Calculated properties

Within a mean-field microkinetic model on rev-vdW-DF2 (worse than guessing on published processes), thermal ALD of Rh on Rh(211) from RhCp(CO)2, then O3, then H2 (doses: 10 Pa for 2 s then 100 Pa for 10 s then 100 Pa for 10 s, with 5 s purges) (remark: this model missed its lab check; every site acts as a step edge in the model; the precursor already loosens a ligand as it lands; the model has no sink for the precursor's carbon, so any that stays limits growth; saturation is unsure, as dense layers rebuild the surface; self-limited growth) is found to have a net growth per cycle (GPC) of Rh at 200 °C of 4.1 atoms/nm², a net growth per cycle (GPC) of Rh at 300 °C of 3.8 atoms/nm² and a net growth per cycle (GPC) of Rh at 400 °C of 3.7 atoms/nm².